Computed values

With LAK on r2SCAN geometries, we obtain for an O atom (bonded to 2 In and 2 Zn; to 1 In and 3 Zn without the defect; 1.57 Å from the defect) at an O vacancy (charge +2; the missing O was bonded to 2 In and 2 Zn; nearest metals Zn at 1.9 Å, In at 1.9 Å, Zn at 2.0 Å, In at 2.5 Å and Zn at 3.0 Å) in In-Zn-O in the amorphous phase (In:Zn at. ratio 1:2) (remark: such values missed their lab check; a learned potential made the glass) a ¹⁷O quadrupole coupling constant (C_Q) of -2.37 MHz.

With r2SCAN with semicore states, we obtain for an O atom (bonded to 3 Ga at 1.85 to 1.89 Å) in a-InGaZnO (In:Ga:Zn = 1:3:2) (pristine structure from quench run 8) (remark: such values missed their lab check; a learned potential made the glass) a ¹⁷O quadrupole coupling constant (C_Q) of 6.05 MHz.

Calculations on an O atom (bonded to 3 Ga; 1.54 Å from the defect) at interstitial H (charge +1; as a hydroxyl; nearest metals Ga at 2.3 Å, Ga at 2.4 Å, Ga at 2.4 Å, Ga at 2.5 Å and Ga at 2.9 Å) in Ga2O3 in the amorphous state with LAK on r2SCAN geometries (remark: such values missed their lab check; a learned potential made the glass) yield a ¹⁷O quadrupole coupling constant (C_Q) of 3.02 MHz.

With r2SCAN with semicore states, we obtain for an O atom (bonded to 1 In and 2 Ga at 1.85 to 2.18 Å) in In-Ga-O in the amorphous phase (In:Ga at. ratio 1:5) (pristine structure from quench run 6) (remark: such values missed their lab check; a learned potential made the glass) a ¹⁷O quadrupole coupling constant (C_Q) of 5.39 MHz.

With r2SCAN, we obtain for an O atom (bonded to 2 In, 1 Ga and 1 Zn; 3.98 Å from the defect) at interstitial H (charge +1; as a hydroxyl; nearest metals In at 2.4 Å, In at 2.6 Å, Ga at 3.0 Å, In at 3.1 Å and In at 3.3 Å) in a-InGaZnO (In:Ga:Zn = 3:2:1) (remark: such values missed their lab check; a learned potential made the glass) a ¹⁷O quadrupole coupling constant (C_Q) of 2.89 MHz and an electric field gradient asymmetry parameter of 0.45.

With r2SCAN, we obtain for an O atom (bonded to 2 In and 1 Ga; 3.70 Å from the defect) at an O vacancy with one H 2.5 Å away (charge -1; as H on metal; the missing O was bonded to 2 Ga and 1 Zn; the metals nearest to the vacant site are Ga at 1.4 Å, Zn at 1.6 Å, Ga at 2.9 Å, Ga at 3.4 Å and Zn at 3.4 Å) in a-InGaZnO (In:Ga:Zn = 2:3:1) (remark: such values missed their lab check; a learned potential made the glass; metals trap two of the electrons, and in HSE06 such forms are almost never as stable as charge +1) a ¹⁷O quadrupole coupling constant (C_Q) of 5.17 MHz and an electric field gradient asymmetry parameter of 0.34.

Calculations on an O atom (bonded to 3 In and 1 Zn; 3.93 Å from the defect) at an O vacancy with one H 2.3 Å away (charge -1; as H on metal; the missing O was bonded to 1 In, 2 Ga and 1 Zn; the metals nearest to the vacant site are Ga at 1.6 Å, In at 1.7 Å, Ga at 2.5 Å, Zn at 2.6 Å and In at 3.7 Å) in amorphous In-Ga-Zn oxide (In:Ga:Zn = 1:2:1) with HSE06 on r2SCAN geometries (remark: such values missed their lab check; a learned potential made the glass; metals trap two of the electrons, and in HSE06 such forms are almost never as stable as charge +1) yield a ¹⁷O quadrupole coupling constant (C_Q) of -2.40 MHz.

Calculations on an O atom (bonded to 2 In and 1 Ga; 3.88 Å from the defect) at interstitial H (charge -1; as a hydroxyl; nearest metals Ga at 2.5 Å, Ga at 2.5 Å, Ga at 2.5 Å, Ga at 2.6 Å and In at 2.8 Å) in In-Ga-O in the amorphous phase (In:Ga at. ratio 1:2) with HSE06 on r2SCAN geometries (remark: such values missed their lab check; a learned potential made the glass; metals trap two of the electrons, and in HSE06 such forms are almost never as stable as charge +1; includes a lasting rearrangement of the glass) yield a ¹⁷O quadrupole coupling constant (C_Q) of 4.44 MHz.

Calculations on an O atom (bonded to 2 In and 1 Ga; 3.50 Å from the defect) at an O vacancy holding two H (charge 0; as two H on metals; the missing O was bonded to 4 In; nearest metals In at 2.2 Å, In at 2.2 Å, In at 2.3 Å, In at 2.4 Å and Ga at 3.7 Å) in In-Ga-O in the amorphous phase (In:Ga at. ratio 2:1) with LAK on r2SCAN geometries (remark: such values missed their lab check; a learned potential made the glass) yield a ¹⁷O quadrupole coupling constant (C_Q) of 5.20 MHz.

With LAK on r2SCAN geometries, we obtain for an O atom (bonded to 2 In and 1 Ga; 3.93 Å from the defect) at an O vacancy with one H 2.7 Å away (charge -1; as H on metal; the missing O was bonded to 1 In, 1 Ga and 1 Zn; the metals nearest to the vacant site are Ga at 1.6 Å, Zn at 1.7 Å, In at 2.3 Å, Zn at 3.2 Å and Zn at 3.7 Å) in amorphous In-Ga-Zn oxide (In:Ga:Zn = 5:1:6) (remark: such values missed their lab check; a learned potential made the glass; it may ionize in a larger cell; metals trap two of the electrons, and in HSE06 such forms are almost never as stable as charge +1) a ¹⁷O quadrupole coupling constant (C_Q) of 4.37 MHz.

Calculations on an O atom (bonded to 2 In, 1 Ga and 1 Zn; 2.99 Å from the defect) at an O vacancy holding one H (charge -1; as H on metal; the missing O was bonded to 1 In, 1 Ga and 2 Zn; nearest metals In at 2.0 Å, Zn at 2.0 Å, Zn at 2.1 Å, Ga at 2.2 Å and Zn at 3.4 Å) in a-InGaZnO (In:Ga:Zn = 1:1:2) with HSE06 on r2SCAN geometries (remark: such values missed their lab check; a learned potential made the glass; metals trap two of the electrons, and in HSE06 such forms are almost never as stable as charge +1) yield a ¹⁷O quadrupole coupling constant (C_Q) of -1.90 MHz.

Calculations on an O atom (of a hydroxyl; neighbours In at 2.21 Å (which has 6 O), In at 2.23 Å (6 O), In at 2.29 Å (6 O); H at 0.972 Å; 0.97 Å from the defect) at interstitial H (charge +1; as a hydroxyl; nearest metals In at 2.6 Å, In at 2.6 Å, In at 2.6 Å, Ga at 2.7 Å and In at 2.8 Å) in a-InGaZnO (In:Ga:Zn = 3:1:1) with HSE06 on r2SCAN geometries (remark: such values missed their lab check; a learned potential made the glass; includes a lasting rearrangement of the glass) yield a ¹⁷O quadrupole coupling constant (C_Q) of -6.15 MHz and an electric field gradient asymmetry parameter of 0.67.